First-principles data

formula	symmetry	case	functional	volume [Å³ per atom]
Ti2Mo5CrN8	P3m1, #156	+3% biaxial strain in the (0001) plane	PET-OMat-S (machine-learned potential)	10
Mn2IrCu	Pmmm, #47	+1.2% uniaxial strain along [100]	PET-OMat-S (machine-learned potential)	13